Computed values

| crystal | symmetry | method | result |
|---|---|---|---|
| C₁₃H₂₂O₂ | P2₁, no. 4 | hybrid DFT (HSE06) | calculated Eg (direct) 6.06 eV; calculated energy gap including spin-orbit interaction 6.06 eV |
| Tl₂Ge₂O₇ | Fd3̄m, no. 227 | DFT (r2SCAN) | calculated E_gap 0.36 eV |
| MgWPt₆ | P4/mmm, no. 123 | DFT (r2SCAN) | W 5d orbital occupancy per atom 4.7; W 5d-band center vs. EF (occupied states) -4.28 eV; Pt 5d orbital occupancy per atom 9.0; Pt 5d-band center vs. EF (occupied states) -3.93 eV |
| Ba₂V₃O₈(OH) | P2₁/m, no. 11 | r2SCAN+U | H 1s orbital occupancy per atom 0.3; mean energy of the filled hydrogen 1s states measured from the valence band edge -7.36 eV |
| La₇Y | Fm3̄m, no. 225 | DFT (r2SCAN) | lanthanum 5d density of states at the Fermi energy per eV per lanthanum atom 1.34; lanthanum 4f density of states at the Fermi energy per eV per lanthanum atom 0.15; yttrium 4d density of states at the Fermi energy per eV per yttrium atom 1.72 |
| Co₂PdP | Cmcm, no. 63 | DFT (r2SCAN) | Co 3d orbital occupancy per atom 7.9; Co 3d-band center vs. EF (occupied states) -2.24 eV; Pd 4d orbital occupancy per atom 9.2; Pd 4d-band center vs. EF (occupied states) -3.53 eV; P 3p orbital occupancy per atom 3.7; P 3p-band center vs. EF (occupied states) -5.89 eV |
| IrTeSe2 | P1 | DFT (r2SCAN) | nearest-neighbour spacing d(Se–Se) 2.43 angstrom; closest Ir–Se contact distance 2.49 angstrom; closest Te–Se contact distance 2.59 angstrom |
| Cs₃NiCl₅ | P1̄, no. 2 | r2SCAN+U+rVV10 | Ni-site Vzz 4.87 ×10²¹ V/m²; asymmetry parameter of the electric field gradient at Ni 0.24; magnitude of the Ni quadrupole coupling constant 19.1 MHz; highest nuclear quadrupole resonance frequency of nickel 9.63 MHz |
| LiNpSe2 | R-3m | hybrid DFT (HSE06) | calculated E_gap 1.08 eV |
| Sr₂NiCuAl₄ | Amm2, no. 38 | DFT (r2SCAN) | Ni 3d orbital occupancy per atom 9.0; Ni 3d-band center vs. EF (occupied states) -2.01 eV; Cu 3d orbital occupancy per atom 9.7; Cu 3d-band center vs. EF (occupied states) -3.74 eV; Al 3p orbital occupancy per atom 2.6; Al 3p-band center vs. EF (occupied states) -2.63 eV |
| CrGe | Amm2 | DFT (r2SCAN) | mean atoms-in-molecules (AIM) charge on Cr 0.55 e; mean atoms-in-molecules (AIM) charge on Ge -0.55 e |
| NaMnIn2Cl5 | Cmc21 | r2SCAN+U+rVV10 | energy above the ground-state hull 48 meV/atom; density 3.44 g cm⁻³ |
| CuMnAm₂O₆ | P2₁/c, no. 14 | r2SCAN+U | enthalpy of formation -2.43 eV atom⁻¹ |
| CaPt4Ga2 | P42/mnm | DFT (r2SCAN) | modulus of rigidity (G) 52.4 GPa; elastic modulus 142 GPa; Poisson's ratio ν 0.36; density 13.2 g cm⁻³; bulk modulus of elasticity 163 GPa; AU 0.87 |
| V₂NiRh₅ | I4/mmm, no. 139 | DFT (r2SCAN) | magnetic moment per atom 0.09 μB per atom |
| CaTi2IrO8 | Cmmm | DFT (r2SCAN) | ⟨μ_spin(Ir)⟩ including induced moments 2.31 μ_B |
| Sr2Ag2USe5 | C2/m | hybrid DFT (HSE06) | calculated Eg (direct) 2.01 eV |
| AgCd₂InS₄ | I4̄2m, no. 121 | r2SCAN+rVV10 | modulus of rigidity (G) 14.8 GPa; elastic modulus 41.1 GPa; Poisson's ratio ν 0.39; density 4.85 g cm⁻³; bulk modulus of elasticity 62.6 GPa; AU 1.4 |
| Ba₃Cu₂ | P3̄m1, no. 164 | DFT (r2SCAN) | absorptive part of the interband relative permittivity at 3 eV 9.3; absorptive part of the interband relative permittivity at 5 eV 3.0 |
| Hf₂CuZn₃ | Fmmm, no. 69 | DFT (r2SCAN) | absorptive part of the interband relative permittivity at 3 eV 9.9; absorptive part of the interband relative permittivity at 5 eV 9.8 |
| CsSr₄(BO₃)₃ | Ama2, no. 40 | DFT (r2SCAN) | energy above the ground-state hull 0.0 meV/atom; cohesive energy of the solid 6.03 eV atom⁻¹; density 4.65 g cm⁻³ |
| CoPtS₄ | C2/m, no. 12 | r2SCAN+rVV10 | absorptive part of the interband relative permittivity at 3 eV 16; absorptive part of the interband relative permittivity at 5 eV 6.3 |
| YFeRuB₂ | I4̄m2, no. 119 | DFT (r2SCAN) | absorptive part of the interband relative permittivity at 0.5 eV 36; absorptive part of the interband relative permittivity at 0.75 eV 40; absorptive part of the interband relative permittivity at 1 eV 36; absorptive part of the interband relative permittivity at 1.25 eV 23; absorptive part of the interband relative permittivity at 1.5 eV 19; absorptive part of the interband relative permittivity at 2 eV 15 |
| Fe₅Co₆Si | Immm, no. 71 | DFT (r2SCAN) | Si-site Vzz -0.19 ×10²¹ V/m²; asymmetry parameter of the electric field gradient at Si 0.62 |
| PbNiTeO₆ | P3̄1c, no. 163 | r2SCAN+U shifted to the HSE06 gap | calculated energy difference ΔE (absorption onset minus band gap) 0.40 eV; optical absorption edge at 10 μm⁻¹ (direct transitions only) 4.17 eV; α_dir(589 nm) 0.00 per μm; maximum theoretical PV efficiency for a 0.5-micrometer-thick absorber (direct absorption only) 6.4 % |
| MgFeAl6Si2O12(BO3)2 | Pmc21 | r2SCAN+U shifted to the HSE06 gap | long-wavelength limit of the optical refractive index n∞ 1.61; ε∞ 2.60; refractive index at a wavelength of 589 nm 1.63; birefringence in the long-wavelength limit 0.024; birefringence Δn at 589 nm 0.025; reciprocal dispersive power 70 |
| Rb₂PbHgF₆ | Fm3̄m, no. 225 | r2SCAN shifted to the HSE06 gap | long-wavelength limit of the optical refractive index n∞ 1.65; ε∞ 2.73; refractive index at a wavelength of 589 nm 1.70; reciprocal dispersive power 19; optical absorption edge at 1 μm⁻¹ (direct transitions only) 4.17 eV; calculated energy difference ΔE (absorption onset minus band gap) 0.82 eV |
| Na₄MgSi₂Se₆ | C2, no. 5 | DFT (r2SCAN) | bulk modulus B 32 GPa |
| Ba3Pt2Ga2 | Immm | DFT (r2SCAN) | Ga 4p orbital occupancy per atom 2.6; Ga 4p-band center vs. EF (occupied states) -2.30 eV |
| HfCd2In | P4/mmm | DFT (r2SCAN) | mean atoms-in-molecules (AIM) basin volume for Hf 17.3 Å3; mean atoms-in-molecules (AIM) basin volume for Cd 21.4 Å3; mean atoms-in-molecules (AIM) basin volume for In 23.4 Å3 |
| BaInF₅ | P2₁2₁2₁, no. 19 | DFT (r2SCAN) | magnitude of the In quadrupole coupling constant 152 MHz; highest nuclear quadrupole resonance frequency of indium 23.7 MHz |
| V6Cr5Ni | Immm | DFT (r2SCAN) | enthalpy of formation -0.02 eV atom⁻¹ |